First-principles data

[harmonic transition-state theory on r2SCAN+rVV10//rev-vdW-DF2] MoO2I2_ads + BH2_ads → MoO2I_ads + BH2I_ads over Mo(321) (remark: the same calculation in rev-vdW-DF2 missed its lab check on barriers; only an estimate, as no saddle converged): log10 of the forward rate constant in s⁻¹ (200 °C, per site at unit coverages) = -6.1, log10 of the forward rate constant in s⁻¹ (300 °C, per site at unit coverages) = -3.0, log10 of the forward rate constant in s⁻¹ (400 °C, per site at unit coverages) = -0.8, log10 of the backward rate constant in s⁻¹ (300 °C, per site at unit coverages) = 8.9
[harmonic transition-state theory on rev-vdW-DF2] dissociation of adsorbed cyclo[C(CHCH)CCHCHCHCH] into cyclo[C(CCH)CCHCHCHCH]* and H* on Ru(10-15) (remark: this method missed its lab check on barriers): log10 of the forward rate constant in s⁻¹ (200 °C) = 11.5, log10 of the forward rate constant in s⁻¹ (300 °C) = 11.8, log10 of the forward rate constant in s⁻¹ (400 °C) = 12.1, log10 of the backward rate constant in s⁻¹ (300 °C, per site at unit coverages) = 7.3
[harmonic transition-state theory on r2SCAN+rVV10//rev-vdW-DF2] RhCl(PF3)2_ads + BH2_ads → Rh(PF3)2_ads + BH2Cl_ads over Rh(111) (remark: the same calculation in rev-vdW-DF2 missed its lab check on barriers; the slab's lower magnetic state isn't used; further bonds break past the saddle): log10 of the forward rate constant in s⁻¹ (200 °C, per site at unit coverages) = 6.2, log10 of the forward rate constant in s⁻¹ (300 °C, per site at unit coverages) = 7.3, log10 of the forward rate constant in s⁻¹ (400 °C, per site at unit coverages) = 8.1, log10 of the backward rate constant in s⁻¹ (300 °C, per site at unit coverages) = 10.9
[harmonic transition-state theory on r2SCAN+rVV10//rev-vdW-DF2] F loss from SiClF3* to give SiClF2* and F* on the Si-terminated (10-11) facet of hexagonal-phase MoSi2 (remark: the same calculation in rev-vdW-DF2 missed its lab check on barriers): log10 of the forward rate constant in s⁻¹ (200 °C) = 1.2, log10 of the forward rate constant in s⁻¹ (300 °C) = 3.1, log10 of the forward rate constant in s⁻¹ (400 °C) = 4.4, log10 of the backward rate constant in s⁻¹ (300 °C, per site at unit coverages) = 0.8, log10 of the reaction probability per collision from the gas (300 °C) = -10.2
[harmonic transition-state theory on RPBE//rev-vdW-DF2] CH3* → CH2* + H* on W(110): log10 of the forward rate constant in s⁻¹ (200 °C) = 8.0, log10 of the forward rate constant in s⁻¹ (300 °C) = 9.0, log10 of the forward rate constant in s⁻¹ (400 °C) = 9.7, log10 of the backward rate constant in s⁻¹ (300 °C, per site at unit coverages) = 4.5
[harmonic transition-state theory on RPBE//rev-vdW-DF2] decomposition of CH3CH(CH2)O* into CH3CH(CH)O* and H* over Si/Ti-terminated TiSi2(131) in the C54 phase (lattice constants ordered a < b < c): log10 of the forward rate constant in s⁻¹ (200 °C) = 3.3, log10 of the forward rate constant in s⁻¹ (300 °C) = 5.0, log10 of the forward rate constant in s⁻¹ (400 °C) = 6.2, log10 of the backward rate constant in s⁻¹ (300 °C, per site at unit coverages) = 8.1
[harmonic transition-state theory on RPBE//rev-vdW-DF2] the reaction cyclo[C(CHC)CHCHCHCH]* + O* → cyclo[C(CHC)CCHCHCH]* + OH* on Ir(111) (remark: the barrier may be too low, as DFT didn't follow the whole path): log10 of the forward rate constant in s⁻¹ (200 °C, per site at unit coverages) = -2.1, log10 of the forward rate constant in s⁻¹ (300 °C, per site at unit coverages) = 0.6, log10 of the forward rate constant in s⁻¹ (400 °C, per site at unit coverages) = 2.4, log10 of the backward rate constant in s⁻¹ (300 °C, per site at unit coverages) = 7.0
[harmonic transition-state theory on RPBE//rev-vdW-DF2] CH3CO + O → CH2CO + OH reaction with all species adsorbed on Ni(111) (remark: the barrier may be too low, as DFT didn't follow the whole path): log10 of the forward rate constant in s⁻¹ (200 °C, per site at unit coverages) = 0.7, log10 of the forward rate constant in s⁻¹ (300 °C, per site at unit coverages) = 2.7, log10 of the forward rate constant in s⁻¹ (400 °C, per site at unit coverages) = 4.2, log10 of the backward rate constant in s⁻¹ (300 °C, per site at unit coverages) = 7.9
[harmonic transition-state theory on optB88-vdW//rev-vdW-DF2] the reaction CH3CO* → CH2CO* + H* on Co(0001) (remark: the same calculation in rev-vdW-DF2 missed its lab check on barriers): log10 of the forward rate constant in s⁻¹ (200 °C) = 5.7, log10 of the forward rate constant in s⁻¹ (300 °C) = 6.9, log10 of the forward rate constant in s⁻¹ (400 °C) = 7.7, log10 of the backward rate constant in s⁻¹ (300 °C, per site at unit coverages) = 8.2